Calculated properties

[r2SCAN+rVV10] SnInAgTe₄ [#82], evaluated at temperature T = 600 K: cubic forces at classical thermal displacements percent of harmonic = 30, four phonon percent of heat carrying phonons scattering = 26, tunnelling percent of conductivity = 8
[r2SCAN] Be₅Pt [#216], evaluated at temperature T = 600 K: cubic forces at classical thermal displacements percent of harmonic = 18, four phonon percent of heat carrying phonons scattering = 10, tunnelling percent of conductivity = 7